Q: What does r²SCAN give for orthorhombic LaAgSi2 (space group Cmcm)?
A: The density ρ is 6.143 g/cm3, the average nearest-neighbor distance is 2.614 Å, the lattice parameter a is 4.356 Å, the unit-cell edge length b is 17.52 Å, the unit cell dimension c is 4.292 Å and the ⟨d⟩ from the Ag site to its 4 NNs is 2.616 Å.

Q: What does GGA-PBEsol give for LiBaSrO6I (space group R3)?
A: The density ρ is 5.849 g/cm3, the average nearest-neighbor distance is 2.088 Å, the lattice parameter a is 5.676 Å, the unit cell dimension c is 13.88 Å and the ⟨d⟩ from the Li site to its 9 NNs is 2.573 Å.